First-principles data

KSr3Ti2Ta2O12 in P4/mmm was studied in r²SCAN, where its crystallographic density D_x equals 6.34 g/cm^3, its energy above the convex hull of competing phases equals -1 meV per atom, its atomization energy per atom equals 6.56 eV atom⁻¹ and its D(E_F) equals 0.19 per eV per atom.
MgHgCd2S4 in I-42m was studied in r2SCAN+rVV10, where its crystallographic density D_x equals 4.90 g/cm^3, its energy above the convex hull of competing phases equals 29 meV per atom and its atomization energy per atom equals 3.04 eV atom⁻¹.
YSiAsO6 in P312 was studied in r²SCAN, where its crystallographic density D_x equals 4.97 g/cm^3, its energy above the convex hull of competing phases equals 85 meV per atom and its atomization energy per atom equals 5.86 eV atom⁻¹.
Within r²SCAN, MgSc3Zr2N6 in C2/m is found to have a crystallographic density D_x of 5.13 g/cm^3, an energy above the convex hull of competing phases of 6 meV per atom, an atomization energy per atom of 6.47 eV atom⁻¹ and a D(E_F) of 0.13 per eV per atom.
Within r²SCAN, Si13As9 in P2/m is found to have a crystallographic density D_x of 3.01 g/cm^3, an energy above the convex hull of competing phases of 30 meV per atom and an atomization energy per atom of 4.00 eV atom⁻¹.
Within r²SCAN, Al2WO6 in P4_2/mnm is found to have a crystallographic density D_x of 6.40 g/cm^3, an energy above the convex hull of competing phases of 13 meV per atom and an atomization energy per atom of 6.43 eV atom⁻¹.
MnTiGeO5 in P-1 was studied in r2SCAN+U, where its crystallographic density D_x equals 4.53 g/cm^3 and its energy above the convex hull of competing phases equals 39 meV per atom.
Sc3Ti3Fe5Cu3Sn4Sb2 in P3m1 was studied in r²SCAN, where its crystallographic density D_x equals 7.06 g/cm^3, its atomization energy per atom equals 4.33 eV atom⁻¹ and its D(E_F) equals 0.37 per eV per atom.